c-elemental silicon, B-S pair (B_Si–S_Si), trigonal C_3v center, charge q = +1; RPBE at r2SCAN's lattice; B–Si separation averaged over 3 neighbours of the defect's boron atom (64-site supercell, single-k-point sampling): 2.042 Å; S–Si separation averaged over 3 neighbours of the defect's sulfur atom (64-site supercell, single-k-point sampling): 2.343 Å
W on Se's site in free-standing monolayer WSe2 (2H) under 4% biaxial tension; rev-vdW-DF2 (remark: such values missed their lab check); (0/1-) defect level above the top of the valence band: 1.15 eV; (0/1-) defect level below the bottom of the conduction band: -0.06 eV; absolute (0/-1) transition level (vacuum level = 0): -4.27 eV
substitutional Zn on the In site near the amorphous Al2O3/bixbyite In2O3(001) interface, at a depth of 3.9 Å from interface 1 in bixbyite In2O3; TASK (remark: one site in one model; one charge is only metastable; the same calculation in HSE06 missed its lab check); ε(+1/0) relative to the valence band maximum of bixbyite In2O3: -0.04 eV
amorphous indium-zinc oxide (1:3 In:Zn), In atom (bonded to 5 O; 3.90 Å from the defect) at an O vacancy (charge +2; the missing O was bonded to 2 In and 2 Zn; nearest metals In at 2.2 Å, Zn at 2.5 Å, Zn at 2.5 Å, In at 2.7 Å and In at 3.2 Å); r2SCAN (remark: such values missed their lab check, which had only other elements; a learned potential made the glass); ¹¹⁵In C_Q: -85 MHz; asymmetry parameter η of the electric field gradient tensor: 0.75
a-InGaZnO (In:Ga:Zn = 1:1:2), Ga atom (bonded to 4 O; 3.40 Å from the defect) at an O vacancy (charge +2; the missing O was bonded to 1 In and 2 Ga; nearest metals In at 2.2 Å, Ga at 3.0 Å, Ga at 3.0 Å, Zn at 3.1 Å and Ga at 3.4 Å); HSE06 on r2SCAN geometries (remark: such values missed their lab check; a learned potential made the glass); ⁷¹Ga C_Q: 6.3 MHz
Te(OH)2 + O channel of gas-phase TeO(OH)2 dissociation; r2SCAN-D4//ωB97X-D3(BJ) (remark: not checked against measurements); 0 K bond dissociation energy: 4.33 eV
amorphous HfO2 surface with an OH density of 6.7 nm⁻², reaction O-H* + Hf(NMe2)4 → O-Hf(NMe2)3* + HNMe2 (Hf(NMe2)4 = tetrakis(dimethylamido)hafnium) at a full inhibitor layer of pivalic acid (bound by tBuCOOH + OH* → C5H9O2* + H2O; 3.3 per nm²), less one molecule per cell,, simulation cell cross-section 1.19 nm²; HSE06-D3(BJ)//r2SCAN+rVV10 (remark: not checked against measurements; one patch of a glass that a learned potential made); TS energy relative to separated reactants: -0.13 eV; ΔE‡ (from the adsorbed state): 1.01 eV; shift of the transition-state energy by the inhibitor, inhibited less uninhibited surface, each at its best site: 1.93 eV; reaction energy from the separated reactants to the adsorbed products: -0.65 eV; overall reaction energy, separated reactants to separated products: -0.91 eV
copper [Fm-3m], solute element In at the (100)-oriented free surface, surface: vicinal (9 -1 1), unreconstructed, step direction: [011], terrace width: 11.4 Å, line density: 1 In per 7.6 Å of step, site: step foot, top layer, substituting Cu; PBEsol; height relative to the unrelaxed step edge: -1.18 Å; in-plane offset Δx from the unrelaxed step edge in the step-down direction: 1.63 Å; closest In-Cu contact: 2.50 Å